transition-state theory on r2SCAN+rVV10 gives the reaction Ge-S + H2 → Ge-H + H-S of one molecule with one Ge-S bond in GeS2 glass (at one 2.25 Å bond picked for a low transition state, with the attacked Ge bonded to 4 S, and the leaving S to 2 Ge at an angle of 104° to the bond) (remark: not checked against measurements; a learned potential made the glass; other bonds change too; the highest of 2 saddles; the molecule is no longer intact at the start; rough, as the saddle's unstable mode wasn't resolved; a higher saddle may lie on the way; no tunnelling or back reaction) a log10 of the attempt frequency in s⁻¹ at 25 °C, including the zero-point energy factor of 8.7, a log10 of the first-order rate constant in s⁻¹ at 400 °C for a molecule adjacent to the bond of 2.7, a log10 of the attempt frequency in s⁻¹ at 400 °C, including the zero-point energy factor of 8.7, a log10 of the first-order rate constant in s⁻¹ at 900 °C for a molecule adjacent to the bond of 5.2 and a log10 of the attempt frequency in s⁻¹ at 900 °C, including the zero-point energy factor of 8.6.